First-principles data

Q: What does HSE06+D3(BJ) give for vanadium substituting for Nb in NbReS4 [P-1, No. 2] (substitution level 1/6) (remark: doubtful: the cells may differ in a second way, such as a distortion that only some of them made, so their differences needn't come from the stated change)?
A: The DOS near EF (about ±0.4 eV) is 0.118 states/eV per atom.

Q: What does vdW-DF-C09 give for Ni substituting for Pd (Ni_Pd) in BaPd2Al3 [P6/mmm, No. 191] (substitution level 1/12)?
A: The DOS near EF (about ±0.4 eV) is 0.623 states/eV per atom.

Task: estimate the TM result for a substitutional Ni dopant (Ni_Mn) (site 1 of 2) in manganese (Mn) [P63/mmc, No. 194] (16.7% Ni substitution) (remark: doubtful: the average over energy may be far from the value at the Fermi level itself, and can even change the other way).
Answer: DOS near EF (about ±0.4 eV) 1.387 states/eV per atom

Q: What does rMS-RPBEl give for Ag substituting for Ru (Ag_Ru) in Mo3Ru [Pm-3n, No. 223] (substitution level 1/8)?
A: The DOS near EF (about ±0.4 eV) is 1.038 states/eV per atom.

Task: estimate the r2SCAN+rVV10 result for Pb substituting for In (Pb_In) in Sc4InSe6 [P21/m, No. 11] (substitution level 1/4).
Answer: DOS near EF (about ±0.4 eV) 0.325 states/eV per atom

Task: estimate the N12 result for BaRu2BP [I4mm, No. 107].
Answer: DOS near EF (about ±0.4 eV) 0.332 states/eV per atom

Task: estimate the optPBE-vdW result for SrAu4Sb [F-43m, No. 216].
Answer: DOS near EF (about ±0.4 eV) 0.368 states/eV per atom

Task: estimate the PBEsol result for LaAuAl3Ga3 [P4mm].
Answer: DOS near EF (about ±0.4 eV) 0.266 states/eV per atom and mixing energy relative to LaAuGa6 and LaAuAl6 in the P4/mmm structure -18.13 meV per atom

Q: What does PBEsol give for Sn substituting for In (next to 1 N) in In3AlN2As2 [Cm] (1 in 12)?
A: The DOS near EF (about ±0.4 eV) is 0.168 states/eV per atom.

Q: What does BLYP give for BaYCu2Ge2 [P-3m1, No. 164]?
A: The DOS near EF (about ±0.4 eV) is 0.431 states/eV per atom.

Task: estimate the r2SCAN result for Co substituting for Fe (Co_Fe) (next to 8 Fe) in D03 Fe3Ga [Fm-3m, No. 225] (substitution level 1/24).
Answer: DOS near EF (about ±0.4 eV) 0.743 states/eV per atom, spin polarisation in the vicinity of the Fermi level -55.61 %, total magnetic moment per cell 60.67 μ_B and maximum spin magnetic moment on a single atom 2.749 μ_B

Task: estimate the r2SCAN result for MnFe2Si [Fm-3m].
Answer: DOS near EF (about ±0.4 eV) 0.722 states/eV per atom, spin polarisation in the vicinity of the Fermi level 93.94 % and maximum spin magnetic moment on a single atom 2.831 μ_B

Task: estimate the HISS result for In4Sn5 [I4/mmm, No. 139] (remark: doubtful).
Answer: DOS near EF (about ±0.4 eV) 0.397 states/eV per atom

Q: What does r2SCAN give for As substituting for In (As_In) in indium monotelluride-II (6.25% As substitution) (remark: doubtful: this method may have relaxed the cell to another structure than the given one)?
A: The DOS near EF (about ±0.4 eV) is 0.421 states/eV per atom.

Task: estimate the PBEsol result for TaNb2Mo3 [P4/mmm, No. 123].
Answer: DOS near EF (about ±0.4 eV) 0.705 states/eV per atom

Task: estimate the r2SCAN+SOC result for ZrCuGa [Pnma, No. 62].
Answer: DOS near EF (about ±0.4 eV) 0.643 states/eV per atom